DFT results

VNi12CuZn2 (I4/mmm), (111) surface by RPBE => RPBE-calculated nitrogen adsorption energy ΔE_N* -0.68 eV
orthorhombic ThSi (thorium monosilicide) (#63), (010) slab by RPBE => RPBE-calculated nitrogen adsorption energy ΔE_N* -1.59 eV
orthorhombic AlCoSc (#62) by RPBE (remark: −1.03 eV on another face) => RPBE-calculated nitrogen adsorption energy ΔE_N* -1.38 eV
trigonal Al2Ru3Hf (11-20) surface (#164) by RPBE => RPBE-calculated nitrogen adsorption energy ΔE_N* -0.66 eV
W2Os3Ir3 (P21/m), (001) surface, slab: large by RPBE => RPBE-calculated nitrogen adsorption energy ΔE_N* -1.01 eV, RPBE-calculated oxygen adsorption energy ΔE_O* -0.13 eV, RPBE adsorption energy of N relative to that of O -0.88 eV
rhombohedral TiHf3C2N2 (01-18) surface (#166), slab: large by RPBE => RPBE-calculated nitrogen adsorption energy ΔE_N* -0.18 eV
orthorhombic Co2LaAsN (112) surface (#63) by RPBE => RPBE-calculated nitrogen adsorption energy ΔE_N* -0.23 eV